Co2AlSi2 (P-3m1) | r2SCAN | volume 12.1 A^3/atom